Simulation summary

formula, case, theory, remark, O 1s XPS binding energy shift vs. the mean over O atoms in the defect-free film [eV]
amorphous InGaZnO4 with a low mass density of 5.24 g cm⁻³, "O atom (neighbours Ga at 1.88 Å (which has 4 O), Zn at 2.01 Å (4 O), Zn at 2.02 Å (4 O), Zn at 2.14 Å (4 O)), quenched, defect-free, sample ID 8", LAK ΔSCF on r2SCAN geometries, not checked against measurements; a learned potential made the glass, 0.29